atomic H adsorbed on hydroxylated tetragonal SrTiO3(001), SrO-ended, with 3.3 OH that bridge two Sr and 3.3 lattice OH per nm², at an adsorbate coverage of 0.83 per square nanometre | r²SCAN+rVV10 (remark: the program warned about an electronic state; a self-trapped state could be lower; the gap nearly closes, so it's sensitive to the cell and method; the real surface's reconstruction is left out; the surface is metastable, as it has a lower form) | nonlocal dispersion term of the adsorption energy: -0.03 eV | zero-point energy change on adsorption: 0.32 eV | highest harmonic wavenumber of the adsorbate: 3168 cm-1
elementary step *SiCl → *Cl + *Si on Rh(211) | optB88-vdW//rev-vdW-DF2 (remark: not checked against measurements) | reaction energy (each species adsorbed separately): -0.40 eV
bare TiN(100), surface N atom (bonded to 5 Ti, and to Ga of the adsorbate; level with the adsorbate-free surface's top heavy atom) beside intact adsorbed GaMe3, coverage 0.86 per nm² | PBEsol ΔSCF on r²SCAN+rVV10 geometries (remark: its lab check passed, but had no case like this) | core-level N 1s binding energy (from the Fermi level, calibrated to one measured line): 397.38 eV | core-level N 1s binding-energy shift (relative to the substrate's own line): -0.05 eV
regular O atom near the interface of amorphous Al2O3 on β-Ga2O3(-201), 3.4 Å into the amorphous Al2O3 from interface 1, total charge +1, reaction: O-H → H on another O, sought towards the channel's middle | HISS (remark: one path at one site in one model; the reactants have a lower arrangement; not checked against measurements) | forward barrier: 0.29 eV | reaction energy (final less initial state): 0.17 eV
GaN, hydrogen at an interstitial site next to sulfur on the nitrogen site (H_i–S_N), charge 0, Cs symmetry, local vibrational mode: the 2nd highest of 3 | r2SCAN | share of the mode's kinetic energy (on the defect's H): 0.95 | angle of the motion from the c axis (for the defect's H): 89 degrees
aqueous-phase [Fe(OH)(H2O)5]+, octahedral geometry, quintet state | B3LYP-D4/C-PCM with no outer waters | highest harmonic wavenumber: 3835 cm-1
gaseous PH(NMe2)⁻, singlet, anion of: (dimethylamido)hydridophosphorus | ωB97X-D3(BJ) | zero-point energy: 2.433 eV
gas-phase reaction SnF4(PH3) → SnF4 + PH3 | CCSD(T)//PBE0-D3(BJ) (remark: not checked against measurements) | bond dissociation enthalpy at 298 K: 48.8 kJ/mol
AlAs, potassium on the aluminum site (KAl), chemical potentials referenced to the elemental phases | HSE06 (remark: not converged with the cell's size; not checked against measurements) | formation energy with Fermi level in mid gap: 3.81 eV | most stable charge with Fermi level in mid gap: -1 e | formation energy with Fermi level at valence band top (charge 0): 4.00 eV | formation energy with Fermi level at valence band top (charge -1): 4.86 eV | formation energy with Fermi level at valence band top (charge -2): 6.42 eV
gaseous BEtCl2⁻, doublet, anion of: dichloro(ethyl)borane | ωB97X-D3(BJ) (remark: the ion is at best metastable) | zero-point energy: 1.926 eV
clean α-Al2O3(0001) surface, C atom (bonded to H, C and S; C-C 1.36 Å, C-S 1.71 Å) of intact adsorbed thiophene, surface concentration Γ = 0.73 nm⁻² | HSE06 ΔSCF on r²SCAN+rVV10 geometries (remark: its lab check passed, but had no case like this) | core-level C 1s binding energy (from the vacuum level of the adsorbate-free surface, calibrated to one measured line): 290.84 eV
Cu segregated at the Σ7 (321)[-111] symmetric tilt grain boundary in fcc Ir, on an Ir site at a distance of 0.5 Å from the grain boundary plane, 1 solute atom per 0.83 nm² of boundary | r2SCAN (remark: this method missed its lab check) | segregation energy from a substitutional site in bulk Ir (negative if bound): -0.08 eV
gaseous CoF2(OH), name: difluoro(hydroxo)cobalt | ωB97M-V//ωB97X-D3(BJ) (remark: not checked against measurements; a ground state's spin is unsure) | adiabatic ionization energy: 11.58 eV
adsorbed Mo monomer at a type-B step (triangular microfacet) on Pt(111) | RPBE (remark: the same calculation in r2SCAN+rVV10 missed its lab check on barriers; the adatom is metastable, as it's lower once it enters or rearranges the surface; the program warned about an electronic state) | barrier for descending the step by exchange, from its upper edge: 0.244 eV | Ehrlich-Schwoebel barrier by exchange (descent saddle less terrace saddle): -0.027 eV
3-layer stack of GaS in AbbA BccB CbbC stacking, site letters run upward through the stack, cations lowercase and anions uppercase | HSE06 on r²SCAN+rVV10 geometries (remark: not checked against measurements) | mean electrostatic potential at layer 2's atoms minus layer 1's (from the bottom): 0.1 mV | mean electrostatic potential at layer 3's atoms minus layer 2's (from the bottom): -6.9 mV
hexagonal La2O3, fluorine on the oxygen site (FO), 1a site coordinated by 6 La and 6 O, average neighbour distance 2.94 Å, with elemental reservoirs | HSE06 (remark: not checked against measurements) | formation energy with Fermi level at valence band top (charge 0): 0.60 eV